DFT results

Si-F hydrolysis of Si(OSiH₃)₃-F (fluorinated SiO₂ cluster model, aqueous, H₃PO₄-assisted), 1 M etchant, 3 more waters treated explicitly, associative channel | r²SCAN-D4/SMD//B3LYP-D4 (remark: this method missed its lab check; a structure keeps a stray imaginary mode) | second-intermediate free energy referenced to the free reactants (adduct, 25 °C) 54.7 kJ mol⁻¹